Computed values

a-Ga-Zn-O (cation ratio Ga:Zn = 5:1), Ga atom (neighbours O at 1.86, 1.87 and 1.91 Å; H at 2.18 Å; nearest metal Ga at 3.07 Å; 1.7 Å from the defect) with the most spin in its sphere at an O vacancy holding one H (charge 0; as H on metal; the missing O was bonded to 3 Ga; nearest metals Ga at 1.7 Å, Ga at 1.8 Å, Ga at 2.0 Å, Ga at 3.2 Å and Ga at 3.5 Å) | DFT-r2SCAN (remark: not checked against measurements; a learned potential made the glass; this method's Ga and In couplings were 30 to 70% too small in two measured radicals; the isotropic part lacks core polarization; this form is never the stable one in HSE06) | isotropic hyperfine parameter for ⁶⁹Ga 2352 MHz | principal value of A(⁶⁹Ga) with the smallest magnitude 2296 MHz | gallium-69 principal hyperfine parameter A of intermediate magnitude 2297 MHz | principal ⁶⁹Ga hyperfine coupling constant of largest magnitude 2464 MHz